DFT results

BaCuSi (P63/mmc) by DFT (PBEsol) -> bulk modulus 56 GPa
In6N2P3As (P3m1) by r2SCAN meta-GGA -> bulk modulus 77 GPa
In2PdRh (P4/mmm), input structure: variant 1 in space group P4/mmm by HISS -> volume 16.7 Å³/atom
CrTaV8 (C2/m) by MACE-MPA-0 (machine-learned potential) (remark: without LO-TO splitting) -> top optical phonon 246 cm-1